AuCu<sub>6</sub>Sn<sub>5</sub> (Pm, No. 6)
functional: r²SCAN
density of states within about 0.4 eV of the Fermi level: 0.351 states/eV per atom

Heusler TaNi<sub>2</sub>Al(110), 8.4 Å thick film
functional: GGA-PBEsol
surface energy: 2.3 J/m2

TaV<sub>3</sub>Te<sub>8</sub> (R-3m, No. 166)
functional: r2SCAN+D3(BJ)
energy of formation: -0.4 eV/atom

Ti<sub>2</sub>NbAl<sub>3</sub>(11-20) (P-3m1, No. 164), 6.8 Å thick film
functional: GGA-PBEsol
surface energy: 1.8 J/m2